Simulation summary

According to r2SCAN+rVV10, initially bare Pd(111), after adsorbing 22.9 O per nm² (0.79 nm² cell) (remark: a rebuilt layer, which a real surface needn't reach; from a provisional projection; its electronic state is in doubt; r2SCAN+rVV10's magnetism here may be an artefact) has a back-bond strength as mean ICOHP before modification, Pd–Pd bonds that stay intact at surface Pd bonding to 1 added O of -0.87 eV and a ⟨ICOHP⟩ of intact Pd–Pd backbonds, after modification, surface Pd with 1 added O of -0.88 eV.